TASK run on Al₃GaB₂P₆ (space group No. 5), silicon at the phosphorus position (next to 2 Al and 2 B), 1 in 18 finished: net spin moment of the cell = 0.986 μB, largest spin moment on one atom = 0.184 μB
HSEsol run on AgCr₂S₄ (space group No. 141), mercury at the silver position, 1 in 4 finished: net spin moment of the cell = 21.73 μB, largest spin moment on one atom = 3.024 μB